{"formula": "Mg3Sb2", "sg": "P-3m1", "case": "-0.5% biaxial strain in the (11-20) plane", "xc": "DFT-r2SCAN", "perpendicular strain ε⊥ along the (11-20) normal [%]": 0.389}
{"formula": "sulfur (S)", "sg": "P3_121, #152", "case": "biaxially strained by +2.4% in the (11-20) plane", "xc": "PBE+D3(BJ)", "perpendicular strain ε⊥ along the (11-20) normal [%]": -2.715}